Simulation summary

Mo$_3$WS$_6$Se$_2$ [P3m1], W$_{Mo}^{0}$ center (site 2 of 3), 36-atom cell, from the pure elements
functional: GGA-PBE
remark: doubtful: it includes the strain energy of another functional's geometry
formation enthalpy: 0.28 eV

monoclinic HfO2 [P21/c], neutral O vacancy (4-fold site), 24-atom cell, Hf-rich
functional: GGA-PBEsol
formation enthalpy: 1.03 eV